DFT results

- Al$_{2}$FeMo$_{3}$ (space group P3m1): PBEsol (remark: not the ground state) alloy formation enthalpy from the P$\bar{3}$m1 parent compounds Fe$_{2}$Al and Mo$_{2}$Al 90.12 meV atom⁻¹, ν (Hill average) 0.332, polycrystalline P-wave velocity 6.212 km s⁻¹, aggregate shear-wave velocity V$_{S}$ 3.115 km s⁻¹, θ$_{D}$ from elastic constants 428.9 K